Calculations on Zr2MoN (Immm) with r2SCAN yield a density of 7.250 g/cm³, a mean distance to the nearest neighbour of 2.137 Å, a lattice constant a of 3.341 Å, a lattice constant b of 3.985 Å, a lattice constant c of 10.06 Å and a mean distance from the Mo site to its 2 nearest neighbours of 1.992 Å.
Calculations on W3Sn (#223) with PET-OMat-S (machine-learned potential) (remark: without LO-TO splitting) yield a highest zone-center phonon of 208 cm-1.